r2SCAN+D3(BJ) gives CuC2NH2Br (P-1) a longest H bond length in the first coordination shell of 1.083 Å.
r2SCAN meta-GGA gives CsRbH4N2 (Pm) (-1.5% biaxial strain in the (001) plane) a longest H bond length in the first coordination shell of 1.025 Å and a strain component in the direction normal to (001) of 0.955 %.
HSE06 hybrid DFT gives LiHSe (Cc) (+1.6% uniaxial strain along [001]) a longest H bond length in the first coordination shell of 1.468 Å and a mean transverse strain ε_trans of -0.430 %.
r2SCAN meta-GGA gives SrPdH4 (Immm) a longest H bond length in the first coordination shell of 1.632 Å.
HSE06+D3 gives H5NCl2 (Imm2) (at 2 GPa) a longest H bond length in the first coordination shell of 1.333 Å and a volumetric change of -9.992 %.
HSE06+D3 gives SiHF3 (Cmc21) (at 4.5 GPa) a longest H bond length in the first coordination shell of 1.443 Å and a volumetric change of -28.29 %.
HSE06+D3 gives hydrogen bromide phase III a longest H bond length in the first coordination shell of 1.438 Å.
r2SCAN meta-GGA predicts that KHS (P21/m) (-2.4% biaxial strain in the (001) plane) has a longest H bond length in the first coordination shell of 1.345 Å and a strain component in the direction normal to (001) of 0.847 %.
r2SCAN meta-GGA gives Au2HPS4 (P1) (+1% biaxial strain in the (001) plane) a longest H bond length in the first coordination shell of 1.351 Å and a strain component in the direction normal to (001) of -0.498 %.
r2SCAN+D3(BJ) predicts that AgHSe (Aem2) (+1% biaxial strain in the (100) plane) has a longest H bond length in the first coordination shell of 1.471 Å and a strain component in the direction normal to (100) of -0.944 %.
r2SCAN meta-GGA predicts that Na3HF2 (Immm) (+0.8% uniaxial strain along [001]) has a longest H bond length in the first coordination shell of 2.362 Å and a mean transverse strain ε_trans of -0.171 %.
rVV10 predicts that TlTeH (P-1) (+1.6% biaxial strain in the (100) plane) has a longest H bond length in the first coordination shell of 0.753 Å.
r2SCAN+D3(BJ) gives HSbS2 (C2/m) (+2.4% biaxial strain in the (010) plane) a longest H bond length in the first coordination shell of 1.351 Å and a strain component in the direction normal to (010) of -0.488 %.
r2SCAN+D3(BJ) gives H4SnP2F2 (C2/m) (-1% biaxial strain in the (001) plane) a longest H bond length in the first coordination shell of 1.412 Å and a strain component in the direction normal to (001) of 1.193 %.
HSE06 hybrid DFT gives Tl2H2I3Br (Fmm2) (+1% biaxial strain in the (001) plane) a longest H bond length in the first coordination shell of 1.904 Å.